First-principles data

Q: What does r2SCAN give for an O atom (bonded to 1 In and 2 Ga; 2.78 Å from the defect) at an O vacancy (charge +2; the missing O was bonded to 1 In and 2 Ga; nearest metals In at 2.2 Å, Ga at 2.7 Å, Ga at 2.8 Å, In at 3.3 Å and Ga at 3.5 Å) in In-Ga-Zn oxide (amorphous, 1:4:1 metal atomic ratio) (remark: such values missed their lab check; a learned potential made the glass)?
A: The quadrupole coupling C_Q of ¹⁷O is -4.60 MHz and the field-gradient asymmetry η is 0.52.

Q: What does r²SCAN + harmonic transition-state theory on rescaled RPBE geometries and vibrations give for C interstitial migration in cubic Co [Fm-3m, #225] (FM, p(CH4) = p(H2) = 1 bar, dilute limit assumed, compound formation neglected) (remark: the same calculation in RPBE missed its lab check on diffusivities; this functional tends to overestimate metals' moments)?
A: The log10 of the permeability in atoms/(m s) (100 °C) is -27.7, the log10 of the permeability in atoms/(m s) (400 °C) is -2.6 and the log10 of the permeability in atoms/(m s) (800 °C) is 9.3.

Q: What does r²SCAN+rVV10 give for a vertical stack of 4 WS2 monolayers arranged as AbA CaC AbA BaB (stacking order: bottom → top, anions: uppercase)?
A: The spacing between the facing atomic planes of layers 1 and 2 (from the bottom) is 3.129 Å, the spacing between the facing atomic planes of layers 2 and 3 (from the bottom) is 3.121 Å and the spacing between the facing atomic planes of layers 3 and 4 (from the bottom) is 3.136 Å.

Q: What does r²SCAN+rVV10 give for a surface Sn atom (bonded to 4 O and 2 F; 2.1 Å below the surface's top heavy atom; one of 6 alike) of fluorinated rutile SnO2(110) slab with 4.7 singly coordinated and 4.7 bridge-bonded F atoms per nm² of surface?
A: The shortest bond length Sn-O is 2.02 Å, the longest bond length Sn-O is 2.03 Å and the bond length Sn-F is 2.08 Å.

Task: estimate the transition-state theory on r²SCAN+rVV10 (no better than guessing on published processes) result for the initial uptake of tetrakis(dimethylamido)hafnium after the inhibitor acetylacetone (enol) (100 Pa; a layer with a one-molecule gap in each cell wherever it stays) on clean Ru(0001) vs. amorphous HfO2 with 6.7 OH/nm² (at 10 Pa precursor) (remark: this method missed its lab check on sticking probabilities; first steps on ideal surfaces, not a film's selectivity; one patch of a glass that a learned potential made; the limits are for a further step that takes 1 s or no time; this approach missed its lab check on selectivity; uptake on HfO2 is rough; uptake on Ru(0001) may be too high).
Answer: lower limit of log10 of the uptake rate on Ru(0001) over that on HfO2 (150 °C) 6.8, lower limit of log10 of the uptake rate on Ru(0001) over that on HfO2 (250 °C) 5.6, lower limit of log10 of the uptake rate on Ru(0001) over that on HfO2 (350 °C) 4.7, upper limit of log10 of the uptake rate on Ru(0001) over that on HfO2 (150 °C) 17.5, upper limit of log10 of the uptake rate on Ru(0001) over that on HfO2 (250 °C) 15.0 and upper limit of log10 of the uptake rate on Ru(0001) over that on HfO2 (350 °C) 12.6

Task: estimate the r²SCAN-D4//ωB97X-D3(BJ) result for the gas-phase dissociation PMe2(NHtBu) → PMe2 + NHtBu (remark: not checked against measurements).
Answer: bond dissociation energy at 0 K 2.92 eV

Q: What does DD-PBE0 on HSE06 geometries give for O on C's site next to O on C's site in 4H-SiC [P63mc] (4H polytype, charge +1, spin 1/2, on the hexagonal site of C and the hexagonal site of C, about C1 symmetry, nucleus: Si with 4 C at 1.87 to 1.88 Å, 3.01 Å from the atom with the most spin) (remark: this charge is never the stable one)?
A: The net spin on the atom (in its Voronoi cell) is 0.029 electrons.

Q: What does r2SCAN give for cubic TiN [Fm-3m, #225] (tensile axis ∥ [110], all other σij = 0) (remark: past the first instability in r2SCAN)?
A: The strain energy (at 15% tensile strain) is 232.0 meV/atom, the strain energy (at 17.5% tensile strain) is 298.1 meV/atom, the strain energy (at 20% tensile strain) is 367.3 meV/atom, the strain energy (at 22.5% tensile strain) is 438.1 meV/atom, the strain energy (at 25% tensile strain) is 509.8 meV/atom and the strain energy (at 27.5% tensile strain) is 582.4 meV/atom.

Task: estimate the r2SCAN result for an O atom (bonded to 2 In and 2 Zn; 3.50 Å from the defect) at an O vacancy holding one H (charge +1; as H on metal; the missing O was bonded to 1 In and 3 Zn; nearest metals Zn at 1.9 Å, Zn at 2.3 Å, In at 2.6 Å, Zn at 2.9 Å and Ga at 3.2 Å) in amorphous InGaZnO4 generated with a cooling rate of 270 K/ps (remark: not checked against measurements; a learned potential made the glass; includes a lasting rearrangement of the glass; without the cell's charged background, about 0.2 eV higher per unit of positive charge; with the core hole its sign may differ).
Answer: initial-state O 1s binding-energy shift (relative to its element's mean in the defect-free film) -0.81 eV and initial-state O 1s binding-energy shift (relative to the same atom without the defect) -0.28 eV

Task: estimate the scalar-relativistic r²SCAN result for an isolated pair of neutral He and Cu atoms (lowest electronic state found, spin-unrestricted).
Answer: net number of unpaired spins (0.6 Å apart) 1, net number of unpaired spins (0.7 Å apart) 1, net number of unpaired spins (0.8 Å apart) 1, net number of unpaired spins (0.9 Å apart) 1, net number of unpaired spins (1 Å apart) 1 and net number of unpaired spins (1.1 Å apart) 1

Q: What does ωB97M-V//ωB97X-D3(BJ) give for the Fe(OH)⁺ + OH⁻ channel in the electron-impact ion-pair dissociation of gas-phase Fe(OH)2 (remark: not checked against measurements)?
A: The thermochemical threshold energy at 0 K is 10.40 eV.

Q: What does r2SCAN give for the interstitial H2 molecule in In2O3 (amorphous) (average over void-adjacent sites, EF = EC, referenced to gas-phase H2) (remark: a learned potential made the glass; not checked against measurements)?
A: The formation energy (charge 0, where H2 stays whole) is 0.16 eV.

Q: What does CCSD(T)//ωB97X-D3(BJ) give for the gas-phase dissociation SiHMe(OEt)2 → SiMe(OEt)2 + H (remark: not checked against measurements)?
A: The bond dissociation energy at 0 K is 4.08 eV.

Task: estimate the B3LYP-D4/C-PCM result for the first intermediate in the aqueous cleavage of the Si-O bond of SiF3-OAs(OH)2 (a cluster model of arsenic-doped oxide) by H3PO4 (3 further explicit waters, etchant at 1 mol/L, associative path; at this point: adduct).
Answer: Si-O distance (bond to the leaving group) 1.647 Å

Q: What does rev-vdW-DF2 give for *HCO → *CO + *H on t-MoSi2(112) (tetragonal phase, Si-terminated) (remark: this method missed its lab check)?
A: The activation barrier from the adsorbed reactant is 1.14 eV.

Task: estimate the r²SCAN+rVV10 result for Bi_6/graphene (lowest-energy structure found, unreacted with the surface) (remark: this method missed its lab check; the program warned about an electronic state).
Answer: energy to detach one atom as an isolated adatom 2.34 eV

Q: What does r2SCAN give for an O atom (bonded to 4 Zn; 3.13 Å from the defect) at interstitial H (charge -1; as H on metal; nearest metals Zn at 1.7 Å, Zn at 1.7 Å, Zn at 2.6 Å, In at 3.0 Å and Zn at 3.1 Å) in amorphous In-Zn oxide (In:Zn = 1:3) (remark: not checked against measurements; a learned potential made the glass; usually not the lowest form at this charge; includes a lasting rearrangement of the glass; without the cell's charged background, about 0.2 eV higher per unit of positive charge; with the core hole its sign may differ)?
A: The initial-state O 1s binding-energy shift (relative to its element's mean in the defect-free film) is 0.35 eV and the initial-state O 1s binding-energy shift (relative to the same atom without the defect) is -0.05 eV.

Q: What does LAK on r²SCAN geometries give for an O atom (bonded to 2 In and 2 Ga; 2.43 Å from the defect) at interstitial H (charge -1; as H on metal; nearest metals In at 1.9 Å, In at 1.9 Å, Zn at 2.7 Å, In at 3.2 Å and In at 3.3 Å) in amorphous In-Ga-Zn oxide (In:Ga:Zn = 3:2:1) (remark: such values missed their lab check; a learned potential made the glass; usually not the lowest form at this charge)?
A: The quadrupole coupling C_Q of ¹⁷O is 3.66 MHz.

Q: What does r2SCAN give for the fcc Cu Σ29(423)/[11-2] symmetric tilt boundary (remark: not checked against measurements)?
A: The work of separation is 2.62 J/m².

Task: estimate the r²SCAN+rVV10 result for t-HfO2 (space group P42/nmc) co-doped with 12.5% Gd and 6.25% Si on cation sites plus 3.12% compensating V_O per O site (fully relaxed, single Hf26Gd4Si2O62 SQS) (remark: the tetragonal cell is distorted, and is tetragonal only on average).
Answer: mean Bader charge of Gd 2.21 e, mean Bader charge of Hf 2.73 e, mean Bader charge of Si 3.31 e and mean Bader charge of O -1.40 e

Q: What does ωB97M-V//r²SCAN+rVV10 give for the reaction GaCl3(g) + H* → GaCl2* + HCl(g) (exchange with a surface group; the molecule's Cl atom bonds to the surface group's H atom, and the rest of the molecule stays on the surface) at a surface Al atom on H-covered (0001) surface of AlN (0.75 ML H coverage, 1.00 nm² surface cell) (remark: not checked against measurements; other bonds change too)?
A: The reverse barrier (from the adsorbed products) is 1.55 eV.

Q: What does HSE06-D3(BJ)//r²SCAN+rVV10 give for the reaction O-H* + HfCp2Me2 → O-Hf(C5H5)2Me* + CH4 (HfCp2Me2 = bis(cyclopentadienyl)dimethylhafnium) at a full inhibitor layer of (dimethylamino)trimethylsilane (bound by SiMe3(NMe2) + H* → SiC3H9* + C2H7N; 2.5 per nm²), less one molecule per cell, on amorphous HfO2 with 6.7×10¹⁴ OH/cm² (simulation cell cross-section 1.19 nm²) (remark: not checked against measurements; one patch of a glass that a learned potential made)?
A: The transition-state energy (relative to the separated reactants) is -0.01 eV, the activation barrier (from the adsorbed state) is 1.27 eV, the shift of the transition-state energy by the inhibitor (inhibited less uninhibited surface, each at its best site) is 0.47 eV, the reaction energy (from the separated reactants to the adsorbed products) is -1.89 eV and the reaction energy (from the separated reactants to the separated products) is -2.17 eV.

Q: What does rev-vdW-DF2 give for AlHI adsorbed on Al-terminated Al3Ti(110) (remark: this method missed its lab check)?
A: The formation energy (against Al(s) and HI(g)) is -1.91 eV.

Task: estimate the r²SCAN+rVV10 result for the reaction Ta(NtBu)(NMe2)3 → C10H26N4Ta* + H* (by C-H scission; Ta(NtBu)(NMe2)3 = (tert-butylimido)tris(dimethylamido)tantalum) at a full inhibitor layer of aniline (bound by aniline → C6H6N* + ½ H2; 2.0 per nm²) on bare W(110) (1.48 nm² cell).
Answer: reacting C-H distance at the transition state 1.52 Å, reacting H-W distance at the transition state 1.83 Å and reacting C-W distance at the transition state 2.55 Å